DFT results

B2GP-PLYP-D3(BJ)//ωB97X-D3(BJ) gives the gas-phase dissociative ionization e⁻ + SF4Cl → SF4 + Cl⁺ + 2 e⁻ (remark: not checked against measurements) a reaction threshold energy from thermochemistry at 0 K of 13.03 eV.
HSE06 gives Pd$_5$Al$_3$ (Pbam, orthorhombic) (DFT-r2SCAN optimised structure, c$_0$ < a$_0$ < b$_0$) a product of bulk resistivity and electron mean free path for current along a, with constant mean free path of 19.5 ×10⁻¹⁶ Ω m², a resistivity–mean free path product for transport along b, constant-λ approximation of 18.5 ×10⁻¹⁶ Ω m², a ρλ along the c axis at constant λ of 15.6 ×10⁻¹⁶ Ω m² and a resistivity-mean free path product ρλ in the constant-λ approximation (from the orientationally averaged conductivity) of 17.7 ×10⁻¹⁶ Ω m².
r²SCAN predicts that C incorporated on the O sublattice next to Ge incorporated on the Ga sublattice (CO–GeGa) in monoclinic Ga$_2$O$_3$ (charge -1, at a 4-fold site of O and a 4-fold site of Ga, Cs symmetry, local vibrational mode: the only one, mainly a stretch of Ge-C) has a fraction of the mode's kinetic energy localized on the defect's C atom of 0.89 and a kinetic energy distribution (KED) fraction for one germanium atom 1.81 Å from the defect's carbon of 0.05.
scalar-relativistic PBE0 predicts that an isolated P⁰–Sb⁰ atom pair (most stable electronic state found, E = 0 for the dissociated atoms) (remark: not checked against measurements) has an interaction energy ΔE$_{int}$ at 1.3 Å of 36.78 eV, an interaction energy ΔE$_{int}$ at 1.4 Å of 23.42 eV, an interaction energy ΔE$_{int}$ at 1.5 Å of 13.96 eV, an interaction energy ΔE$_{int}$ at 1.6 Å of 7.367 eV, an interaction energy ΔE$_{int}$ at 1.8 Å of -0.019 eV and an interaction energy ΔE$_{int}$ at 2 Å of -2.850 eV.
rev-vdW-DF2//r2SCAN+rVV10 gives the reaction Ru(CO)3(dmbd·H)* + H2 → RuH(CO)3* + dmbd·H2 on amorphous Ta2O5 with 4.7 OH per nm², carrying the product of O-H* + Ru(dmbd)(CO)3 → O-Ru(CO)3(dmbd·H)* (1.27 nm² periodic slab model) (remark: not checked against measurements; a higher saddle may lie on the way; one patch of a glass that a learned potential made; the precursor's own reaction is doubtful; the slab has a lower form) an activation barrier from the adsorbed state of 0.85 eV and a transition-state energy relative to the separated reactants of 0.74 eV.
CCSD(T)//ωB97X-D3(BJ) gives the gas-phase dissociation MoO2HCl → MoO2H + Cl (remark: not checked against measurements; some of this molecule's thresholds have a large triples correction) a ΔE$_{diss}$(0 K) of 4.51 eV.
PBE0-D3(BJ)//ωB97X-D3(BJ) gives the gas-phase DEA reaction BCl(OH)$_2$ + e⁻ → B(OH)$_2$⁻ + Cl (remark: not checked against measurements) a reaction threshold energy from thermochemistry at 0 K of 4.81 eV.
transition-state theory on optB88-vdW//r2SCAN+rVV10 gives the reaction SiH3Me → SiH2Me* + H* (SiH3Me = methylsilane) on a-Al$_2$O$_3$ with a surface OH coverage of 7.2 per nm² (1.11 nm² surface unit cell, gas-phase pressure of 10 Pa) (remark: r2SCAN+rVV10 missed its lab check on sticking probabilities; includes a surface proton's move; one patch of a glass that a learned potential made; the product can fall back, so it assumes a further step that takes 1 s; the slab has a lower form; with estimated vibrations) a log10 of the net rate per site in s⁻¹ at 150 °C, ignoring competing reactions of -17.5, a log10 of the net rate per site in s⁻¹ at 250 °C, ignoring competing reactions of -16.9, a log10 of the net rate per site in s⁻¹ at 350 °C, ignoring competing reactions of -16.5 and a log10 of the net rate per site in s⁻¹ at 450 °C, ignoring competing reactions of -16.2.